Task: estimate the HSE result for a (10-10)-oriented surface of Bi1 Na1 Sr1 (space group P-62m, no. 189) (d_slab = 14.4 Å).
Answer: mean distance to the nearest neighbour 3.255 Å, distance between the film's outermost nuclei 12.93 Å and shortest distance between two atoms 3.112 Å